First-principles data

Crystal; Symmetry; Case; Functional; Calculated smallest direct gap [eV]; experiment
anatase-type SnO2; I4_1/amd; -; HSE06@PBE; 3.697; SnO2 (tetragonal, P42/mnm): band gap = 3.54 eV (300 K)
monoclinic ordered Ge0.2Si0.8C; Cm; +3% [010] uniaxial strain; GLLB-SC; 3.005; -
rhombohedral SrHfO2F2; R3m; -; DFT-PBE; 4.693; -
monoclinic Ga5AlN6; Cm; -; DFT (LDA); 2.248; -